compound, space group, functional, remark, result
PbMg2O4, Imma, r²SCAN, -, net magnetic moment μ 0.0 μB per atom
P6_3mc ZnO(11-20)/F-43m AlAs(110) interface, -, r2SCAN+rVV10, -, ideal work of separation 1.41 J/m2; minimum interfacial distance 1.76 Å; interface dipole barrier -0.391 eV
Pm-3m VRh3(100)/P6_3mc GaN(11-20) interface, -, r2SCAN+rVV10, -, minimum interfacial distance 1.87 Å; interface dipole barrier 0.529 eV
Hf5Zr3Ti, P6_3/mcm, r²SCAN, -, crystallographic density Dx 10.30 g/cm^3; cohesive energy 5.91 eV/atom; electronic density of states at the Fermi level N(EF) 0.74 per eV per atom
P6_3/mmc La(0001)/Fm-3m CaO(100), -, r2SCAN+rVV10 with HSE06 band edges, this method failed a lab check: a barrier's change between two metals on one substrate, n-type Schottky barrier 1.00 eV; p-type Schottky barrier 4.31 eV
Pnma Ni2Si(001) on F-43m GaSb(110), -, r2SCAN+rVV10, -, minimum interfacial distance 2.39 Å; interface dipole barrier 0.283 eV
"P4/nmm BiOBr(001)/Pnma Sb2S3(101) interface, fit 2", -, r2SCAN+rVV10, -, ideal work of separation 0.200 J/m2; minimum interfacial distance 3.54 Å; interface dipole barrier 0.341 eV
Fm-3m LiF(100)/F-43m BN(110) interface, -, r2SCAN+rVV10, -, ideal work of separation 0.432 J/m2; minimum interfacial distance 1.50 Å; interface dipole barrier -1.40 eV